With PBEsol, we obtain for Ag2CuInS4 [I-4] an elastic constant C33 of 78.71 GPa, an elastic constant C44 of 18.50 GPa and a Poisson's ratio (Hill average) of 0.421.
Calculations on Ag substituting for Ir (next to 7 Ir and 5 Ti) in TiIr2 [C2/m] (1 in 24) with r2SCAN yield a density of states within about 0.4 eV of the Fermi level of 0.569 states/eV per atom.
Calculations on Ca2ScPd4Ge3 [P-4m2] with HSE06 yield an elastic constant C33 of 138.6 GPa, an elastic constant C44 of 29.41 GPa and a Poisson's ratio (Hill average) of 0.362.
Calculations on NbVMo3 [Cmcm, No. 63] with r2SCAN yield a lattice constant a of 4.441 Å, a lattice constant b of 15.72 Å, a lattice constant c of 4.442 Å, a density of 9.243 g/cm³, a mean distance to the nearest neighbour of 2.698 Å and a shortest distance between two atoms of 2.682 Å.
Calculations on Cd4HgTe5 [I-4m2, No. 119] with r2SCAN yield a volume of 35.3 Å³ per atom.
Calculations on Ta3CN2 [P-6m2] with HISS yield a density of states within about 0.4 eV of the Fermi level of 0.292 states/eV per atom.
Calculations on Hf5Ti3C8 [Cm, No. 8] with PBEsol yield a density of states within about 0.4 eV of the Fermi level of 0.162 states/eV per atom.
Calculations on LiBr [P42/mnm, No. 136] with DD-r²SCANH yield a theoretical widest gap near the Fermi level of 7.934 eV and a theoretical gap between filled and empty levels of 7.934 eV. Experiment gives LiBr (NaCl structure, Fm-3m) a band gap of 7.6 eV.
Calculations on a neutral Zr-site vacancy (V_Zr) in ZrCoNiZn [F-43m, No. 216] (supercell of 32 atoms) with r2SCAN yield a density of states within about 0.4 eV of the Fermi level of 0.694 states/eV per atom.
Calculations on a Mg3La3AuIn2(10-10) slab [P-62m, No. 189] (slab thickness = 19.9 Å) with r2SCAN yield a surface energy of 1.06 J/m².
Calculations on HfSi4Ge2C7 [Cm, No. 8] with r2SCAN yield a volume of 11.5 Å³ per atom.
With r²SCAN+rVV10, we obtain for a TiNbMnRu(110) slab [F-43m, No. 216] (slab thickness = 8.6 Å) (remark: doubtful: a missing or small moment may come from starting with too little spin, or none) a work function of 4.63 eV.